Simulation summary

With rev-vdW-DF2, we obtain for the band of the bend of OH bonded to two Hf (the 2nd highest in wavenumber of 3 such; one mode per cell) at the reacting site after the step O-H* + Si2Cl6 → O-Si(SiCl3)Cl2* + HCl (SiCl3 = trichlorosilyl) on HfO₂(-111) (monoclinic, hydroxylated, terminal OH 2.3/nm², bridging OH 2.3/nm²) (1.3 nm² cell) (remark: such values missed their lab check in r2SCAN+rVV10; the product may have lower forms) a harmonic normal-mode frequency of 973 1/cm.
Calculations on the band of the C-C stretch of CH bonded to two C and Ru (the higher in wavenumber of 2 such; 2 modes per cell) at the reacting site after the step RuCp2 → Ru(C5H5)* + C5H5* on clean (111) surface of copper (0.9 nm² cell) with rev-vdW-DF2 (remark: such values missed their lab check in r2SCAN+rVV10; the product may have lower forms) yield an intensity-weighted ⟨ν̃_harm⟩ of 1339 1/cm.
With rev-vdW-DF2, we obtain for the band of the bend of OH bonded to Si (mixed with the Si-O stretch of OH bonded to Si; motion of the slab's own bonds; the lower in wavenumber of 2 such; 4 modes per cell) at the reacting site before the step O-MoOCl3* + H2O → O-MoOCl2(OH)* + HCl (earlier: MoOCl4 binds at O-H and loses Cl as HCl) on α-cristobalite SiO2(101) with 4.9 single silanols per nm² (1.6 nm² cell) (remark: such values missed their lab check in r2SCAN+rVV10) an intensity-weighted ⟨ν̃_harm⟩ of 872 1/cm.
Calculations on the band of the bend of CH bonded to two C and Ru (mixed with the wag of CH2 bonded to two C; the 3rd highest in wavenumber of 7 such; 2 modes per cell) at the reacting site after the step Ru(chd)(CO)3 → Ru(chd)(CO)2* + CO (chd = 1,3-cyclohexadiene) on β-Si₃N₄(0001) surface terminated with 6.0 NH₂ and 6.0 NH per nm² (1.5 nm² cell) with r2SCAN+rVV10 (remark: such values missed their lab check in r2SCAN+rVV10; the product may have lower forms) yield an intensity-weighted ⟨ν̃_harm⟩ of 1148 1/cm.
Calculations on a loss peak (mostly the symmetric stretch of H bonded to Ru and Si) in the infrared difference spectrum (after less before, reacting groups only, field normal to the surface, 20 cm-1 line width) of the step SiH2Cl* → SiH2* + Cl* (earlier: SiH2Cl2 dissociates at its bond to Cl) on clean (0001) surface of ruthenium (1.0 nm² cell) with r2SCAN+rVV10 (remark: such values missed their lab check in r2SCAN+rVV10; two H had left the Si atom beforehand, which the equation doesn't show; the product may have lower forms) yield a harmonic normal-mode frequency of 1843 1/cm.
Calculations on the Hf–N complex (Hf_La–N_O) in hexagonal La₂O₃ (charge +3, at a 4-fold site of O, C1 symmetry, local vibrational mode: the only one found about its light atoms, mainly a stretch of O-N) with PBEsol at r2SCAN's lattice (remark: its lab check passed, but had no case like this) yield a mode frequency (harmonic) of 1079 1/cm.
Calculations on the band of the antisymmetric deformation of CH3 bonded to two Rh (the lower in wavenumber of 2 such; one mode per cell) at the reacting site after the step AlMe3 → AlMe2* + Me* on clean (111) surface of rhodium (1.0 nm² cell) with r2SCAN+rVV10 (remark: such values missed their lab check in r2SCAN+rVV10; the product may have lower forms) yield a harmonic normal-mode frequency of 1256 1/cm and a harmonic wavenumber after deuteration (H → D) of 903 1/cm.
Calculations on the P self-interstitial (Pᵢ) in zinc blende GaP (charge 0, Cs symmetry, local vibrational mode: the highest of 3 found about its light atoms, mainly a stretch of P-P) with HSE06 at r2SCAN's lattice yield a harmonic frequency calculated in the 64-atom host supercell with one k-point of 558 1/cm.
With PBEsol at r2SCAN's lattice, we obtain for interstitial N in 3C-SiC (F-43m) (3C polytype, charge 0, C2v symmetry, local vibrational mode: the highest of 4, mainly a stretch of C-N) a mode frequency (harmonic) of 1306 1/cm.
Calculations on the Ta–H complex (Ta_Mo–Hᵢ) in 2H-MoS₂ (2H polytype, at the measured lattice, charge 0, C2v symmetry, local vibrational mode: the 3rd highest of 4) with hybrid DFT (HSE06) yield a mode frequency (harmonic) of 704 1/cm.
With r2SCAN+rVV10, we obtain for a gain peak (mostly the O-H stretch of weakly hydrogen-bonded OH bonded to Ga and In) in the infrared difference spectrum (after less before, reacting groups only, field normal to the surface, 20 cm-1 line width) of the step O-Si(SiCl3)Cl2* + H2O → O-Si(SiCl3)Cl(OH)* + HCl (earlier: Si2Cl6 binds at O-H and loses Cl as HCl; SiCl3 = trichlorosilyl) on amorphous InGaZnO4 with 6.9 OH per nm² (1.2 nm² cell) (remark: such values missed their lab check in r2SCAN+rVV10; one small patch, and a learned potential made the glass; the product may have lower forms) a harmonic normal-mode frequency of 3727 1/cm.
Calculations on the band of the C-C stretch of CH3 bonded to C (mixed with the rock of CH3 bonded to C; the higher in wavenumber of 2 such; one mode per cell) at the reacting site after the step Si-H* + Hf(NEtMe)4 → Si-NEtMe* + HfH(NEtMe)3 on Si(100)-(2×1), with one H on each dimer atom (1.2 nm² cell) with rev-vdW-DF2 (remark: the product may have lower forms) yield a harmonic normal-mode frequency of 1050 1/cm.
With DFT-PBEsol, we obtain for the band of the rock of CH3 bonded to N (mixed with the umbrella of CH3 bonded to Si; the higher in wavenumber of 2 such; one mode per cell) at the reacting site after the step SiMe3(NMe2) → SiMe3* + NMe2* on bare GaAs(110) (1.4 nm² cell) (remark: the product may have lower forms) a harmonic normal-mode frequency of 1219 1/cm.
With PBEsol at r2SCAN's lattice, we obtain for F on N's site in wurtzite GaN (P63mc) (charge 0, C1 symmetry, local vibrational mode: the only one, in a phonon gap) (remark: its lab check passed, but had no case like this) a mode frequency (harmonic) of 401 1/cm.
Calculations on the Si–O complex (Si_Y–Oᵢ) in cubic Y₂O₃ (Ia-3) (charge +1, C1 symmetry, local vibrational mode: the 5th highest of 5) with DFT (r2SCAN) (remark: its lab check passed, but had no case like this; may lie within the host's longitudinal optical band) yield a mode frequency (harmonic) of 641 1/cm, a harmonic frequency with the defect's ²⁸Si replaced by ³⁰Si of 638 1/cm and a ¹⁸O-labelled mode wavenumber in the harmonic approximation (label replacing the ¹⁶O of the defect) of 636 1/cm.
Calculations on the band of the wag of CH2 bonded to C and Ir (one mode per cell) at the reacting site after the step Pt(MeCp)Me3 → C9H15Pt* + H* (Pt(MeCp)Me3 dissociates at a C-H bond of the ring's methyl) on clean (111) surface of iridium (1.0 nm² cell) with r2SCAN+rVV10 (remark: such values missed their lab check in r2SCAN+rVV10; the product may have lower forms) yield a harmonic normal-mode frequency of 1009 1/cm and a harmonic wavenumber after deuteration (H → D) of 793 1/cm.